Computed values

compound	symmetry	functional	remark	formation enthalpy [eV atom⁻¹]
chalcopyrite InLiS₂	-	LDA	doubtful: it includes the strain energy of another functional's geometry	-1.0
BeCdPb2P4	I-4	PBEsol	-	0.1
hexagonal Zn₂Sc	#191	r2SCAN+D3(BJ)-ATM	-	-0.4
MgZnGaAl2	I4mm	r2SCAN-L	doubtful: it includes the strain energy of another functional's geometry	0.0